Calculated properties

1. β-phase Ga2O3 (C2/m) at a doping level of 3.2×10²¹ cm⁻³ (Mo substituting for 8.33% of the Ga atoms), periodically repeated neutral dopants, site with 6 O neighbors, r2SCAN lattice constants of the pristine host, no SOC: HSE06 on r2SCAN geometries (remark: not checked against measurements) mean energy of the minority-spin Mo d level in the conduction band (above the valence band edge) 6.91 eV, bottom of the minority-spin Mo d level in the conduction band (above the valence band edge) 6.57 eV, top of the minority-spin Mo d level in the conduction band (above the valence band edge) 7.17 eV, occupancy of the minority-spin Mo d level in the conduction band 0.0 %, share on Mo of the minority-spin Mo d level in the conduction band 74 %
2. bulk SnO2 (P42/mnm) in which Mo substitutes for 6.25 mol% of the Sn (dopant density 1.7×10²¹ cm⁻³), periodically repeated neutral dopants, lattice constants fixed at the undoped r2SCAN values, no SOC: r2SCAN meta-GGA (remark: not checked against measurements; dopant states pin the Fermi level, so the carrier count is an estimate) mean energy of the minority-spin Mo d level in the conduction band (above the valence band edge) 3.96 eV, bottom of the minority-spin Mo d level in the conduction band (above the valence band edge) 3.53 eV, top of the minority-spin Mo d level in the conduction band (above the valence band edge) 4.74 eV, occupancy of the minority-spin Mo d level in the conduction band 0.0 %, share on Mo of the minority-spin Mo d level in the conduction band 68 %